DFT results

Compound	System	Functional	Remark	S 2p core-level shift in the initial-state approximation, with respect to the same atom in the absence of the defect [eV]	Final-state term of ΔE<sub>B</sub>(S 2p) relative to the same atom in the defect-free model [eV]
amorphous Al2O3 on monolayer MoS2	S atom (bonded to 3 Mo at 2.36 to 2.37 Å; 3.2 Å from the defect's centre; 1.5 Å into the monolayer MoS2 from the other interface) at an S vacancy (charge -1; spin moment 1 μB; 1.6 Å into the monolayer MoS2 from the interface) in a stack	PBEsol ΔSCF on HSE06+D3(BJ) geometries	atoms' shifts narrowly missed their lab check; one small model of the interface	-0.66	0.11